{"compound": "I12 Si1 Zr6", "space_group": "R-3", "method": "hybrid DFT (HSE06)", "calculated smallest direct band-gap energy E_g,dir [eV]": 0.36}